Computed values

a-HfO2 functionalized with OH at 6.7 groups/nm², surface Hf atom (bonded to 6 O, and to C of the adsorbate; 3.8 Å below the adsorbate-free surface's top heavy atom) beside intact adsorbed CF2, coverage 0.84 per nm² / r2SCAN ΔSCF on r2SCAN+rVV10 geometries (remark: its lab check passed, but had no case like this; one small patch, and a learned potential made the glass; partly dissociated, with a bond stretched by over 18%; its calibration, in a metal, may not carry over; at best metastable, as a reacted form is lower; a bond of the surface opens; less sure for a transition metal in a compound) / core-level Hf 4f7/2 binding energy (from the vacuum level of the adsorbate-free surface, calibrated to one measured line) 20.52 eV